Calculated properties

low-density non-crystalline InGaZnO$_4$ (mass density 5.24 g/cm³), In atom (bonded to 5 O; 2.66 Å from the defect) at interstitial H (charge +1; as a hydroxyl; nearest metals Zn at 2.4 Å, In at 2.5 Å, In at 2.7 Å, In at 2.7 Å and Zn at 3.6 Å)
functional: LAK on r2SCAN geometries
remark: such values missed their lab check, which had only other elements; a learned potential made the glass
C_Q(¹¹⁵In): -142 MHz

clean GaN(10$\bar{1}$0), C atom (in C2H5S; bonded to 2 H, C and S) of reacted EtSH (split into C2H5S (on Ga) and H (on N)), surface coverage 1.01 nm⁻²
functional: r2SCAN on r2SCAN+rVV10 geometries
remark: other products may be lower
initial-state Bader charge of C (no core hole): -0.06 e
net Bader charge of the core-ionized carbon atom, core-hole charge included: -1.07 e
screening electrons gained by the adsorbate with the core hole (Bader count, which overstates charge transfer): 0.21

m-ZrO$_2$, Mo$_{Zr}$, net spin moment: 2 μB for charge 0, 3 μB for charge -1
functional: DD-r2SCAN
remark: the host also self-traps holes; such values missed their lab check
vertical luminescence energy for valence-band hole capture, initial defect charge -1: 2.85 eV
vertical photoionization energy for hole emission from charge state 0: 5.58 eV

polar orthorhombic (Pca21) ZrO2 with Sc on 6.25% of the cation sites and compensating vacancies on 1.56% of the O sites, (111) film at -2% biaxial strain, one quasi-random Zr30Sc2O63 cell, uniform polarization reversal with the polar and spacer layers swapping roles
functional: r2SCAN+rVV10
mean anion displacement between the two polarization states, relative to the cations: 0.580 Å
Z* of an anion averaged over its travel: -1.98 e

amorphous SiO2 with 4.1 OH per nm², trichloro(cyclopentadienyl)hafnium adsorbed on a full inhibitor layer of bis(dimethylamino)dimethylsilane (bound by SiMe2(NMe2)2 + H* → SiC4H12N* + C2H7N; 2.1 per nm²), less one molecule per cell,, 1.45 nm² cell
functional: transition-state theory on ωB97M-V//r2SCAN+rVV10
remark: not checked against measurements; one patch of a glass that a learned potential made; the reference layer relaxed to a lower form; the slab has a lower form; with estimated vibrations
k$_B$ T² d ln k$_{des}$/dT for molecular desorption at 250 °C: 0.69 eV
log10 k$_{des}$ (k$_{des}$ in s⁻¹) for desorption of the intact molecule at 150 °C: 9.5
log10 k$_{des}$ (k$_{des}$ in s⁻¹) for desorption of the intact molecule at 250 °C: 11.1
log10 k$_{des}$ (k$_{des}$ in s⁻¹) for desorption of the intact molecule at 350 °C: 12.1

m-HfO$_2$, P$_{O}$, O site, CN = 3 (Hf), d$_{avg}$ = 2.08 Å, M = 0 μB (q = +5), 1 μB (q = +4), metastable at q = +4
functional: HISS
remark: it has rearranged away from the named sites; one charge is never the lowest (negative U); an unsure charge correction; such values missed their lab check
vertical luminescence energy for conduction-band electron capture, initial defect charge +5: 1.33 eV
vertical optical transition energy for electron ionization at q = +4: 5.58 eV

α-Al$_2$O$_3$, C$_{Al}$-V$_{Al}$ associate, charge -1, spin 1/2, about C1 symmetry, nucleus: O with 3 Al at 1.87 to 1.94 Å, with the most spin
functional: DFT-HSE06
p-projected spin magnetization within the atom's PAW sphere: 0.643 electrons

cubic Y$_2$O$_3$, Ta$_{i}$
functional: DFT-HSE06
minimum Ta–O interatomic distance in charge state +5: 1.97 Å
minimum Ta–O interatomic distance in charge state +4: 2.03 Å
minimum Ta–O interatomic distance in charge state +3: 2.12 Å
minimum Ta–O interatomic distance in charge state +2: 2.21 Å
minimum Ta–O interatomic distance in charge state +1: 2.24 Å
minimum Ta–O interatomic distance in charge state 0: 2.28 Å

reaction Ru(acac)3* + O* → Ru(acac)2* + CH3C(O)2CHC(CH3)O* on Ru(10-15), acac: acetylacetonate
functional: RPBE//rev-vdW-DF2
remark: this method puts whole depositions too far uphill
ΔE of reaction with adsorbates at infinite separation: -0.12 eV

SnCl$_4$ adsorbed on single-layer MoS$_2$ without a substrate, molecular adsorbate, areal density 0.72 nm⁻²
functional: r2SCAN+rVV10
net Bader charge of the adsorbate: -0.01 e
adsorption-induced vacuum level shift: -0.01 eV

CHCCCHCHC* → CCHCHC* + CHC* on Rh(211)
functional: rev-vdW-DF2
TS bond distance of the cleaving C–C bond: 1.89 Å
magnitude of the TS imaginary frequency with the slab atoms held fixed: 208 cm⁻¹
transition-state net Bader charge of the adsorbate: -0.97 e
ZPE difference between transition state and initial state: -0.08 eV

SiO$_2$ on 4H-SiC(0001) and (000-1), Si atom (bonded to 4 O at 1.58 to 1.89 Å; 3.2 Å from the defect's centre; 2.3 Å into the amorphous SiO2 from the interface at the C face (000-1) of 4H-SiC) at an O vacancy (charge +2; 3.8 Å into the amorphous SiO2 from the interface at the C face (000-1) of 4H-SiC) in a stack
functional: PBEsol ΔSCF on HSE06 geometries
remark: atoms' shifts narrowly missed their lab check; one small model of the interface; atoms move off their sites; a final state kept from drawing electrons into an empty level; the frozen core made Si's shifts 12% too large in test molecules
Si 2p BE shift vs. the same atom without the defect: 1.56 eV
initial-state part of the defect-induced Si 2p BE shift (same atom, with vs. without the defect): 1.88 eV
Si 2p chemical shift due to final-state effects, relative to the same atom in the defect-free system: -0.32 eV

[Cu(C$_3$H$_2$O$_4$)$_2$(H$_2$O)]³⁻(aq), T-shaped, singlet, ligand bound by 2 carboxyl O; ligand, in any protonation state: malonate
functional: ωB97M-V/SMD//B3LYP-D4 with no outer waters
Wiberg bond order of the Cu–O(carboxyl) bond: 0.22
Wiberg bond order between Cu and coordinated water: 0.05

amorphous Si3N4 with 4.3 NH2 and 4.3 NH per nm², trimethylaluminium adsorbed, 1.16 nm² cell
functional: transition-state theory on optB88-vdW//r2SCAN+rVV10
remark: not checked against measurements; one patch of a glass that a learned potential made; the slab has a lower form
k$_B$ T² d ln k$_{des}$/dT for molecular desorption at 250 °C: 1.51 eV
log10 k$_{des}$ (k$_{des}$ in s⁻¹) for desorption of the intact molecule at 150 °C: 1.0
log10 k$_{des}$ (k$_{des}$ in s⁻¹) for desorption of the intact molecule at 250 °C: 4.4
log10 k$_{des}$ (k$_{des}$ in s⁻¹) for desorption of the intact molecule at 350 °C: 6.7
log10 k$_{des}$ (k$_{des}$ in s⁻¹) for desorption of the intact molecule at 450 °C: 8.4

Al-doped HfO2/SiO2 on Si(001), Hf atom (bonded to 8 O at 2.07 to 2.50 Å; 4.8 Å into the amorphous HfO2 from the SiO2/HfO2 interface nearest the channel's lower face) in a stack
functional: HSE06 ΔSCF
remark: atoms' shifts narrowly missed their lab check; one small model of the interface; a final state kept from drawing electrons into an empty level; the frozen core made Hf's shifts 21% too large in test molecules
E$_B$ − ⟨E$_B$⟩ for Hf 4f (average taken inside the amorphous HfO$_2$): 0.20 eV

filled skutterudite Pt$_4$BaGe$_{12}$, relaxed using the r2SCAN functional
functional: HSE06 + Boltzmann transport with a constant mean free path
remark: the same calculation in r2SCAN missed its lab check
ordinary R$_H$ at 295 K (low-field limit, negative if electron-like): 6.03 ×10⁻¹⁰ m³/C

clean TiN(100), F atom (bonded to Hf, and to Ti of the surface; one of 4 alike) of intact adsorbed HfF4, surface coverage 0.86 nm⁻²
functional: r2SCAN on r2SCAN+rVV10 geometries
initial-state Bader charge of F (no core hole): -0.76 e
net Bader charge of the core-ionized fluorine atom, core-hole charge included: -0.04 e
screening electrons gained by the adsorbate with the core hole (Bader count, which overstates charge transfer): 0.55

F-covered Al(111) at a coverage of 14.5 F atoms/nm², starting from the clean surface, reaction HF(g) → F(surface) + 1/2 H2(g), A = 0.83 nm² per surface cell
functional: rev-vdW-DF2//r2SCAN+rVV10
remark: r2SCAN+rVV10 missed its lab check; a rebuilt layer, which a real surface needn't reach
integral reaction energy at this coverage, averaged from zero coverage: -1.79 eV

cubic Mo [Im$\bar{3}$m], screw dislocations with b = 1/2⟨111⟩, 1/2⟨111⟩ dislocation, line direction ξ = ⟨111⟩, dipole supercell with cores 24 Å apart
functional: DFT-PBEsol
remark: not checked against measurements
core energy for a core radius of one Burgers vector: 0.388 eV/Å
E$_{core}$ + E$_{el}$ per unit length of dislocation: 1.213 eV/Å
elastic energy prefactor Kb²/(4π) of the dislocation line: 0.509 eV/Å
excess volume per unit length, ΔV/L: 2.5 Å³/Å

gaseous TiCl4(AsH3)⁺, doublet, cation of: (arsine)tetrachlorotitanium
functional: ωB97X-D3(BJ)
maximum Hirshfeld net spin (α − β) at any one chlorine centre: 0.10
Hirshfeld spin population on the arsine ligand: 0.70

amorphous MoO$_3$ surface bearing 4.1 OH groups per square nanometer, a model of the native oxide on Mo metal, H2O adsorbed on a full inhibitor layer of aniline (bound by aniline + OH* → C6H6N* + H2O; 2.7 per nm²), slab cell with a surface area of 1.46 nm²
functional: optB88-vdW//r2SCAN+rVV10
remark: r2SCAN+rVV10 missed its lab check on layers' densities and losses; one patch of a glass that a learned potential made
molecular adsorption energy (negative if bound): -0.53 eV

gas-phase ion-pair formation e⁻ + dmamp → (CH3)2NCH2C(O)CH3⁺ + CH3⁻ + e⁻, parent molecule: 1-dimethylamino-2-methyl-2-propoxyl radical
functional: CCSD(T)//ωB97X-D3(BJ)
remark: not checked against measurements
0 K thermochemical limit for the reaction: 7.78 eV

single-layer h-BN (no substrate) with C_B next to V_N
functional: rev-vdW-DF2
remark: not checked against measurements
formation energy when neutral (from graphite, α-B and N2 gas): 9.92 eV

gas-phase protolysis MoCp(CO)2(NO) + HCl → MoCl(CO)2(NO) + CpH
functional: r2SCAN-D4//ωB97X-D3(BJ)
remark: the same calculation in ωB97M-V missed its lab check on activation energies; the saddle lies below the separated products
singlet TS enthalpy relative to isolated reactants (T = 298 K): 87.7 kJ mol⁻¹

step Si$_2$H$_6$* + Cl* → SiH$_3$SiH$_2$* + HCl* on Mo$_3$Si(110) with Si termination
functional: optB88-vdW//rev-vdW-DF2
remark: the same calculation in rev-vdW-DF2 missed its lab check; an adsorbate has partly split
activation barrier with respect to the separately adsorbed reactants: 0.59 eV

Si(001)-2×1, clean, simulated with four surface dimers per cell, reaction SiH2Cl2(g) → SiHCl2* + H* (dissociative adsorption) at the two atoms of one dimer (bare Si and bare Si), lateral cell area of 1.18 nm²
functional: HSE06-D3(BJ)//r2SCAN+rVV10
remark: r2SCAN+rVV10 missed its lab check on barriers; a barrierless path may exist
activation energy from the adsorbed state: 0.34 eV
ΔE‡ measured from the infinitely separated reactants: -0.26 eV
activation energy for the back reaction: 2.36 eV
overall energy barrier (largest rise from any state to a later one): 0.34 eV

reaction Ni(Cp)* → Ni* + (Cp)* on Al/Ni-terminated NiAl(110) precovered with 12.8 Al per nm², lateral cell area: 0.94 nm²
functional: rev-vdW-DF2
remark: this method missed its lab check on clean surfaces' barriers; the barrier may be too high, as the path starts above the reactants' lowest state; the saddle is mainly another motion than the bond's breaking
reaction barrier measured from the adsorbed reactant: 0.99 eV

gaseous AlH2(OMe), name: dihydrido(methoxo)aluminium
functional: B2GP-PLYP-D3(BJ)//ωB97X-D3(BJ)
remark: not checked against measurements
ionization energy without geometry relaxation: 10.78 eV
adiabatic ionization potential: 9.92 eV
adiabatic electron affinity (AEA): 0.04 eV
anion VDE: 0.83 eV